{"compound": "Ba5Ag3", "space_group": "I4/mcm", "method": "r2SCAN", "average Bader charge of Ba [e]": 0.89, "average Bader charge of Ag [e]": -1.48}
{"compound": "Rb2BaO2", "space_group": "P-3m1", "method": "r2SCAN+rVV10", "volume per atom [Å³ per atom]": 24.2}
{"compound": "CaMnFeSi2", "space_group": "I-4m2", "method": "r2SCAN", "enthalpy of formation [eV per atom]": -0.39}
{"compound": "Rb2SnI5", "space_group": "Cm", "method": "r2SCAN+rVV10", "zz component of the Rb electric-field-gradient tensor in its principal axis system [×10²¹ V/m²]": -2.21, "rubidium electric field gradient (EFG) asymmetry parameter": 0.43, "size of the Rb NMR quadrupolar coupling CQ [MHz]": 7.14, "highest Rb NQR frequency [MHz]": 3.68, "zz component of the Sn electric-field-gradient tensor in its principal axis system [×10²¹ V/m²]": -4.82, "tin electric field gradient (EFG) asymmetry parameter": 0.38}
{"compound": "Pr2Pd2In", "space_group": "P4/mbm", "method": "r2SCAN", "perceptual lightness L*": 75, "CIE 1976 a* coordinate": 0.00, "yellowness (b*)": 1, "colour coordinate C* (CIELAB)": 1}
{"compound": "C7H7BF3KO", "space_group": "Pca21", "method": "HSE06", "computed minimum vertical gap between the valence and conduction bands [eV]": 5.00, "computed band gap with SOC [eV]": 4.99}
{"compound": "Sc2MnNi9", "space_group": "P4/mmm", "method": "r2SCAN", "enthalpy of formation [eV per atom]": -0.29}
{"compound": "Hf2Zr3Rh3", "space_group": "Immm", "method": "r2SCAN", "Hf–Rh nearest-neighbor distance [Å]": 2.78, "Zr–Rh nearest-neighbor distance [Å]": 2.79}
{"compound": "Ba3MoN4", "space_group": "Pbca", "method": "r2SCAN", "rigidity modulus [GPa]": 21.5, "modulus of elasticity in tension [GPa]": 56.4, "Poisson's coefficient ν": 0.31, "density [g/cc]": 5.44, "bulk modulus −V(∂P/∂V) [GPa]": 48.0, "AU": 0.62}
{"compound": "YNiSi3", "space_group": "Cmmm", "method": "r2SCAN", "zz component of the Y electric-field-gradient tensor in its principal axis system [×10²¹ V/m²]": 1.91, "yttrium electric field gradient (EFG) asymmetry parameter": 0.61, "zz component of the Ni electric-field-gradient tensor in its principal axis system [×10²¹ V/m²]": -2.57, "nickel electric field gradient (EFG) asymmetry parameter": 0.15, "size of the Ni NMR quadrupolar coupling CQ [MHz]": 10.1, "highest Ni NQR frequency [MHz]": 5.05}
{"compound": "Ca2N2F", "space_group": "C2/c", "method": "r2SCAN", "elastic stiffness C11 [GPa]": 102, "elastic stiffness C12 [GPa]": 50.4, "elastic stiffness C13 [GPa]": 50.0, "elastic stiffness C22 [GPa]": 102, "elastic stiffness C23 [GPa]": 48.3, "elastic stiffness C33 [GPa]": 161}
{"compound": "Ca3PbPo4", "space_group": "Pmmm", "method": "r2SCAN+rVV10", "zz component of the Pb electric-field-gradient tensor in its principal axis system [×10²¹ V/m²]": -7.42, "lead electric field gradient (EFG) asymmetry parameter": 0.26}
{"compound": "Fe(N2H5)2(SO4)2", "space_group": "P-1", "method": "HSE06", "computed bandgap [eV]": 4.22}
{"compound": "RbAuS", "space_group": "Cmcm", "method": "r2SCAN+rVV10", "per-atom electron population of the occupied Rb(4p) states": 6.0, "occupied Rb 4p band centre relative to the VBM [eV]": -11.03, "per-atom electron population of the occupied Au(5d) states": 9.6, "occupied Au 5d band centre relative to the VBM [eV]": -3.47, "per-atom electron population of the occupied S(3p) states": 5.0, "occupied S 3p band centre relative to the VBM [eV]": -2.64}
{"compound": "BaCuAmS3", "space_group": "Cmcm", "method": "r2SCAN", "volume per atom [Å³ per atom]": 23.9}
{"compound": "Sr2Ag4Ga3Sn", "space_group": "P-4m2", "method": "r2SCAN", "Sr 4d contribution to N(EF) in states per eV per Sr atom": 0.49, "Ag 4d contribution to N(EF) in states per eV per Ag atom": 0.069, "Ga 4s contribution to N(EF) in states per eV per Ga atom": 0.058, "Ga 4p contribution to N(EF) in states per eV per Ga atom": 0.63, "Sn 5s contribution to N(EF) in states per eV per Sn atom": 0.057, "Sn 5p contribution to N(EF) in states per eV per Sn atom": 0.40}
{"compound": "K2MnBr4Cl2", "space_group": "C2/m", "method": "r2SCAN+U+rVV10", "separation of the two highest valence bands in the VBM spin channel [eV]": 0.21}
{"compound": "Y4S3", "space_group": "R-3m", "method": "HSE06", "computed bandgap [eV]": 0.00}
{"compound": "Li4Sr2CaAs4", "space_group": "Immm", "method": "r2SCAN", "enthalpy of formation [eV per atom]": -1.12}
{"compound": "Ti6NiSb2", "space_group": "P-62m", "method": "r2SCAN", "volume per atom [Å³ per atom]": 17.5}
{"compound": "Sr2Ca2Bi2Cu3O10", "space_group": "I4/mmm", "method": "r2SCAN+U", "size of the Ca NMR quadrupolar coupling CQ [MHz]": 1.78, "highest Ca NQR frequency [MHz]": 0.381, "zz component of the Bi electric-field-gradient tensor in its principal axis system [×10²¹ V/m²]": -94.5, "bismuth electric field gradient (EFG) asymmetry parameter": 0.00, "size of the Bi NMR quadrupolar coupling CQ [MHz]": 965, "highest Bi NQR frequency [MHz]": 161}
{"compound": "SrGa2Sn2", "space_group": "I4/mmm", "method": "r2SCAN", "volume per atom [Å³ per atom]": 26.7}
{"compound": "hexahydroborite (Ca[B(OH)4]2·2H2O)", "method": "r2SCAN+rVV10", "zz component of the Ca electric-field-gradient tensor in its principal axis system [×10²¹ V/m²]": -0.86, "calcium electric field gradient (EFG) asymmetry parameter": 0.69, "size of the Ca NMR quadrupolar coupling CQ [MHz]": 0.844, "highest Ca NQR frequency [MHz]": 0.172, "zz component of the B electric-field-gradient tensor in its principal axis system [×10²¹ V/m²]": -0.193, "boron electric field gradient (EFG) asymmetry parameter": 0.80}
{"compound": "Sr2MgRh4As3", "space_group": "P-4m2", "method": "r2SCAN", "volume per atom [Å³ per atom]": 18.7}